rhombohedral SiSb₂Te₄ [R3m, rhombohedral], R3m ordered phase, 30% dissimilar pairs; r2SCAN+rVV10; density: 6.097 g cm⁻³; average nearest-neighbour interatomic distance: 2.957 Å; unit-cell parameter a: 4.213 Å; length of lattice vector c: 83.13 Å
rhombohedral LaLuPBi [R3m, rhombohedral]; DFT (r2SCAN); density: 8.087 g cm⁻³; average nearest-neighbour interatomic distance: 2.963 Å; unit-cell parameter a: 4.290 Å; length of lattice vector c: 21.40 Å; average P-site bond length (6 nearest neighbors): 2.944 Å
monoclinic Ag₂ZnSiO₄ [C2/m, monoclinic]; DFT (r2SCAN); density: 6.793 g cm⁻³; average nearest-neighbour interatomic distance: 1.905 Å; unit-cell parameter a: 12.26 Å; length of lattice vector b: 2.858 Å; length of lattice vector c: 5.234 Å; lattice parameter β (conventional cell): 95.67 °
rhombohedral In₂CoNiBi₂ [R3m, rhombohedral]; DFT (r2SCAN); density: 9.938 g cm⁻³; average nearest-neighbour interatomic distance: 2.734 Å; unit-cell parameter a: 4.489 Å; length of lattice vector c: 21.98 Å; Bi-site bond distance averaged over the first neighbor shell: 2.924 Å
tetragonal Ag₂CuNTe₄ [I4̄2m, tetragonal]; DFT (r2SCAN); density: 6.444 g cm⁻³; average nearest-neighbour interatomic distance: 2.438 Å
monoclinic IrPt₂Si₄ [C2/m, monoclinic]; DFT (r2SCAN); density: 10.66 g cm⁻³; average nearest-neighbour interatomic distance: 2.397 Å; unit-cell parameter a: 11.84 Å; length of lattice vector b: 3.334 Å; length of lattice vector c: 6.102 Å; lattice parameter β (conventional cell): 116.0 °
rhombohedral Ir₃Al₃Si [R3̄m, rhombohedral]; DFT (r2SCAN); density: 11.10 g cm⁻³; average nearest-neighbour interatomic distance: 2.541 Å; unit-cell parameter a: 8.278 Å; length of lattice vector c: 5.185 Å; average Ir-site bond length (8 nearest neighbors): 2.554 Å
monoclinic Ga₃SbSe₂Te₄ [Pm, monoclinic]; r2SCAN+D3(BJ); density: 5.880 g cm⁻³; average nearest-neighbour interatomic distance: 2.611 Å; unit-cell parameter a: 7.026 Å; length of lattice vector b: 4.007 Å; length of lattice vector c: 10.50 Å; lattice parameter β (conventional cell): 107.3 °
monoclinic Al₂SSeTe [Cm, monoclinic]; hybrid DFT (HSE06); density: 3.626 g cm⁻³; average nearest-neighbour interatomic distance: 2.364 Å; unit-cell parameter a: 12.81 Å; length of lattice vector b: 3.918 Å; length of lattice vector c: 5.832 Å; lattice parameter β (conventional cell): 113.7 °
monoclinic MnFe₄Pt₂Ni [P2/m, monoclinic], P2/m atomic arrangement; DFT (r2SCAN); density: 11.47 g cm⁻³; average nearest-neighbour interatomic distance: 2.582 Å; unit-cell parameter a: 5.330 Å; length of lattice vector b: 7.442 Å; length of lattice vector c: 8.305 Å; lattice parameter β (conventional cell): 106.5 °
tetragonal Mn₂Fe₅Pd [P4mm, tetragonal]; DFT-PBEsol; density: 8.943 g cm⁻³; average nearest-neighbour interatomic distance: 2.436 Å; unit-cell parameter a: 2.796 Å; length of lattice vector c: 11.77 Å; average Pd-site bond length (8 nearest neighbors): 2.624 Å
tetragonal Sr₃HfSnO₇ [I4mm, tetragonal]; DFT (r2SCAN); density: 6.432 g cm⁻³; average nearest-neighbour interatomic distance: 2.173 Å; unit-cell parameter a: 4.088 Å; length of lattice vector c: 20.77 Å; Sr-site bond distance averaged over the first neighbor shell: 2.813 Å